Simulation summary

Li10SiP2S12 in P1 was studied in a calculation of effective masses (r²SCAN on HSE06's structure, without spin-orbit coupling), where its distance from the electrons' edge to the other spin's equals 0.00 eV, its electrons' distance to the next band at their edge equals 0.51 eV, its holes' least distance to the next band, among the states near their edge equals 0.00 eV, its hole mass in the lightest direction equals 8.37 mₑ, its hole mass in the heaviest direction equals 19.76 mₑ and its distance from the holes' edge to the other spin's equals 0.00 eV.

W8Ti in I4/mmm was studied in r²SCAN, where its volume equals 15.9 Å³/atom.